First-principles data

hydroxylated α-cristobalite SiO₂(101) (single silanols, 4.9 OH/nm²), band of the bend of OH bonded to Si (mixed with the bend of CH bonded to two C and Hf; Si-O stretch of O bonded to Hf and Si; the higher in wavenumber of 2 such; one mode per cell) at the reacting site after the step O-H* + Hf(MeCp)2Me(OMe) → O-Hf(MeCp)2(OMe)* + CH4, cell covering 1.6 square nanometres
functional: DFT-PBEsol
remark: such values missed their lab check in r2SCAN+rVV10; another conformer than in r2SCAN+rVV10; the product may have lower forms
harmonic frequency ω: 1053 cm^-1